compound & case & functional & remark & result \\
\hline
α-cristobalite SiO$_{2}$(101) slab bearing 4.9 single silanols (≡Si-OH) per square nanometer of surface & band of the Si-O stretch of OH bonded to Si (the lower in wavenumber of 2 such; one mode per cell) at the reacting site after the step O-H* + Mo(NtBu)2(NMe2)2 → O-Mo(NtBu)2(NMe2)* + HNMe2, in-plane cell area of 1.6 nm² & DFT (PBEsol) & the product may have lower forms & average length of the stretching bonds 1.643 Å \\
otherwise H-covered Si(110) & band of the Si-H stretch of SiH3 bonded to Si (2 modes per cell) at the reacting site after the step Si2H6(g) → Si2H5* + H* (at two bonded surface atoms (bare Si and bare Ge)), 1.3 nm² cell & r2SCAN+rVV10 & the product may have lower forms & average length of the stretching bonds 1.486 Å; Cartesian harmonic force constant k coupling the two atoms along their bond 16.6 eV/Å² \\
amorphous Si3N4 with 4.3 NH2 and 4.3 NH per nm² & band of the antisymmetric N-H stretch of NH2 bonded to Si (the higher in wavenumber of 2 such; one mode per cell) at the reacting site before the step N-H* + HfCl4 → N-HfCl3* + HCl, 1.2 nm² cell & DFT (PBEsol) & one small patch, and a learned potential made the glass & average length of the stretching bonds 1.022 Å \\
bare molybdenum (110) substrate & band of the antisymmetric Mo-C stretch of CH2 bonded to three Mo (one mode per cell) at the reacting site after the step Me* → CH2* + H* (earlier: Me is adsorbed alone), in-plane cell area of 1.1 nm² & rev-vdW-DF2 & the product may have lower forms & average length of the stretching bonds 2.202 Å \\
InGaZnO$_{4}$ (amorphous, surface OH: 6.9 nm⁻²) & band of the Ga-O stretch of OH bonded to Ga and W (mixed with the antisymmetric W-F stretch of F bonded to W; Ga-F stretch of F bonded to Ga and W; one mode per cell) at the reacting site after the step O-H* + WF6 → O-WF5* + HF, in-plane cell area of 1.2 nm² & rev-vdW-DF2 & one small patch, and a learned potential made the glass; the product may have lower forms & average length of the stretching bonds 1.981 Å \\
aminated monoclinic HfO$_{2}$(001) with 3.8 bridging NH$_{2}$ and 3.8 bridging OH per square nanometre & band of the O-H stretch of hydrogen-bonded OH bonded to two Hf (one mode per cell) at the reacting site after the step N-H* + SiMe3(NMe2) → N-SiMe3* + HNMe2, in-plane cell area of 1.1 nm² & rev-vdW-DF2 & the product may have lower forms & average length of the stretching bonds 1.015 Å \\